When RuCuAl4 [I422] is calculated with SCAN, the near-Fermi-level density of states (DOS, window half-width ≈ 0.4 eV) is 0.447 states/eV per atom. When TaNbP2O10 [#99] is calculated with DFT (PBE), the ΔEf is -2.51 eV/atom. We ran DFT (PBEsol) on As_{S} in a sheet of InGaSSe (substitution level 1/9) (remark: doubtful) and found that its total spin moment per cell is 1 μB. When the (100) surface of BiAlO3 [#12] (film thickness 11.8 Å) is calculated with PW91, the calculated bandgap is 2.48 eV. When Nb2CN [#156] is calculated with DFT (PBE), the ΔEf is -0.39 eV/atom. When an atomically thin sheet of PbTiCl6 [#146] (1L nanosheet) is calculated with rev-vdW-DF2, the calculated bandgap is 2.04 eV. When ZnVF5 [#15] is calculated with DFT (r2SCAN), the ΔEf is -2.95 eV/atom. When V_{Pt}^0 in PtPdNi2 [#47] (cell size N_atoms = 32) is calculated with DFT (PBE), the average outward breathing displacement of the defect's nearest neighbours is -0.062 angstrom and the maximum host-atom displacement is 0.066 angstrom. We ran DFT (PBE) on R8 elemental silicon and found that its cell length a is 9.446 angstrom and its c is 5.657 angstrom. We ran DFT-LDA on the (010) surface of ordered Hf0.5Ti0.5Si [#11] (film thickness 5.5 Å) (remark: doubtful: it includes the strain energy of another functional's geometry) and found that its E_surf is 2.22 J m⁻². We ran DFT (PBE) on LuScTaNbO8 [P2] (remark: doubtful) and found that its orientationally averaged effective hole mass (harmonic average) is 2.197 mₑ. We ran DFT (PBEsol) on N_{O} (site 3 of 3) in ordered Mg0.8Zn0.2O [#166] (substitution level 1/20) (remark: doubtful) and found that its total spin moment per cell is 1.002 μB and its largest on-site spin moment is 0.376 μB. When Se_{Te}^0 in ordered PbSe0.75Te0.25 [#166] (cell size N_atoms = 32) is calculated with DFT (PBEsol), the average outward breathing displacement of the defect's nearest neighbours is -0.091 angstrom and the maximum host-atom displacement is 0.094 angstrom. When the (001) surface of ZrTiO4 [C2/m] (7.2 Å film) is calculated with DFT-LDA, the IP is 6.22 eV. We ran DFT (PBEsol) on the (100) surface of SrRu2As2 [#139] (film thickness 8.3 Å) and found that its near-Fermi-level density of states (DOS, window half-width ≈ 0.2 eV) is 0.830 states/eV per atom. When Pb4CdSTe4 [#160] is calculated with DFT (PBEsol), the me* is 0.16 mₑ. When Hf2GeSiO8 [#82] is calculated with r2SCAN+D3(BJ), the volume is 10.0 Å³ per atom. We ran DFT (PBE) on the (11-20) surface of aluminium monoxycarbide [#160] (film thickness 8.1 Å) and found that its electron affinity is 4.67 eV. When K5SrCaP3 [I-4m2] is calculated with DFT (PBE), the bulk modulus K is 21 GPa. We ran DFT-LDA on an atomically thin sheet of Mg2ZnCl6 [#12] (1L nanosheet) and found that its electron affinity is 3.16 eV. When the (010) surface of PdNiSi2 [#31] (film thickness 21.5 Å) is calculated with optB86b-vdW (remark: doubtful: it includes the strain energy of another functional's geometry), the E_surf is 1.95 J m⁻². When TaMo4 [#87] is calculated with PET-OMAD-S (machine-learned potential), the ΔEf is -0.09 eV/atom. When the (100) surface of orthorhombic palladium diselenide [#61] (film thickness 12.6 Å) is calculated with DFT (PBE), the near-Fermi-level density of states (DOS, window half-width ≈ 0.2 eV) is 0.471 states/eV per atom. We ran DFT-LDA on the (11-20) surface of chromium(III) phosphide [#194] (film thickness 4.5 Å) (remark: doubtful) and found that its near-Fermi-level density of states (DOS, window half-width ≈ 0.2 eV) is 1.179 states/eV per atom.